Simulation summary

When PbMnIn4S8 [R3m] is calculated with r2SCAN meta-GGA, the minimum manganese–sulfur bond distance d<sub>min</sub> is 2.48 angstrom, the minimum indium–sulfur bond distance d<sub>min</sub> is 2.53 angstrom and the minimum lead–sulfur bond distance d<sub>min</sub> is 2.70 angstrom.
When C15 LuFe<sub>2</sub> [Fd-3m, No. 227] is calculated with r2SCAN meta-GGA, the minimum Fe–Fe interatomic distance is 2.55 angstrom and the minimum lutetium–iron bond distance d<sub>min</sub> is 2.99 angstrom.
We ran r2SCAN meta-GGA on AgCu4F8 [C2/m] and found that its minimum copper–fluorine bond distance d<sub>min</sub> is 1.95 angstrom and its minimum silver–fluorine bond distance d<sub>min</sub> is 2.44 angstrom.
When NaLiBaGeS<sub>4</sub> [I-4, No. 82] is calculated with r2SCAN meta-GGA, the minimum germanium–sulfur bond distance d<sub>min</sub> is 2.22 angstrom, the minimum lithium–sulfur bond distance d<sub>min</sub> is 2.47 angstrom, the minimum sodium–sulfur bond distance d<sub>min</sub> is 2.76 angstrom and the minimum barium–sulfur bond distance d<sub>min</sub> is 3.28 angstrom.
We ran r2SCAN+rVV10 on CeAg3Br2Cl6 [C2/m, No. 12] and found that its minimum silver–bromine bond distance d<sub>min</sub> is 2.63 angstrom and its minimum cerium–chlorine bond distance d<sub>min</sub> is 2.63 angstrom.
When FeRu<sub>5</sub> [Amm2, No. 38] is calculated with r2SCAN meta-GGA, the minimum iron–ruthenium bond distance d<sub>min</sub> is 2.62 angstrom and the minimum Ru–Ru interatomic distance is 2.63 angstrom.
When Zr4GaC2P [P-6m2] is calculated with r2SCAN meta-GGA, the minimum zirconium–carbon bond distance d<sub>min</sub> is 2.33 angstrom, the minimum zirconium–phosphorus bond distance d<sub>min</sub> is 2.66 angstrom and the minimum zirconium–gallium bond distance d<sub>min</sub> is 2.95 angstrom.
When VO<sub>2</sub>F [P1, No. 1] is calculated with r2SCAN meta-GGA, the minimum vanadium–oxygen bond distance d<sub>min</sub> is 1.59 angstrom and the minimum vanadium–fluorine bond distance d<sub>min</sub> is 1.85 angstrom.
When C<sub>16</sub>H<sub>22</sub>La<sub>2</sub>O<sub>14</sub>P<sub>4</sub> [P-1, No. 2] is calculated with r2SCAN+rVV10, the minimum hydrogen–oxygen bond distance d<sub>min</sub> is 0.97 angstrom, the minimum hydrogen–carbon bond distance d<sub>min</sub> is 1.08 angstrom, the minimum C–C interatomic distance is 1.39 angstrom, the minimum phosphorus–oxygen bond distance d<sub>min</sub> is 1.51 angstrom and the minimum lanthanum–oxygen bond distance d<sub>min</sub> is 2.35 angstrom.
When Ag<sub>3</sub>CuRh<sub>2</sub>O<sub>6</sub> [C2/m, No. 12] is calculated with r2SCAN meta-GGA, the minimum copper–oxygen bond distance d<sub>min</sub> is 2.02 angstrom, the minimum rhodium–oxygen bond distance d<sub>min</sub> is 2.03 angstrom and the minimum silver–oxygen bond distance d<sub>min</sub> is 2.09 angstrom.
When WMoFeB2 [Imm2] is calculated with r2SCAN meta-GGA, the minimum B–B interatomic distance is 1.82 angstrom, the minimum iron–boron bond distance d<sub>min</sub> is 2.10 angstrom, the minimum molybdenum–boron bond distance d<sub>min</sub> is 2.32 angstrom and the minimum tungsten–boron bond distance d<sub>min</sub> is 2.32 angstrom.
We ran r2SCAN meta-GGA on Li<sub>2</sub>RaGeS<sub>4</sub> [I-42m, No. 121] and found that its minimum germanium–sulfur bond distance d<sub>min</sub> is 2.22 angstrom, its minimum lithium–sulfur bond distance d<sub>min</sub> is 2.57 angstrom and its minimum radium–sulfur bond distance d<sub>min</sub> is 3.23 angstrom.
When InSnTe<sub>3</sub> [P-31m, No. 162] is calculated with r2SCAN+rVV10, the minimum Sn–Sn interatomic distance is 2.74 angstrom, the minimum tin–tellurium bond distance d<sub>min</sub> is 2.75 angstrom and the minimum indium–tellurium bond distance d<sub>min</sub> is 3.03 angstrom.
We ran r2SCAN meta-GGA on Mg<sub>2</sub>Be<sub>3</sub>(PO<sub>4</sub>)<sub>3</sub>(OH)·6H<sub>2</sub>O [P6<sub>3</sub>, No. 173] and found that its minimum hydrogen–oxygen bond distance d<sub>min</sub> is 0.97 angstrom, its minimum phosphorus–oxygen bond distance d<sub>min</sub> is 1.53 angstrom, its minimum beryllium–oxygen bond distance d<sub>min</sub> is 1.59 angstrom and its minimum magnesium–oxygen bond distance d<sub>min</sub> is 2.07 angstrom.
When CsKNa<sub>2</sub>I<sub>4</sub> [P2/m, No. 10] is calculated with r2SCAN+rVV10, the minimum sodium–iodine bond distance d<sub>min</sub> is 3.21 angstrom, the minimum potassium–iodine bond distance d<sub>min</sub> is 3.57 angstrom and the minimum cesium–iodine bond distance d<sub>min</sub> is 3.68 angstrom.
We ran r2SCAN+U on NiTeO<sub>3</sub> [Pnma, No. 62] and found that its minimum tellurium–oxygen bond distance d<sub>min</sub> is 1.91 angstrom and its minimum nickel–oxygen bond distance d<sub>min</sub> is 2.08 angstrom.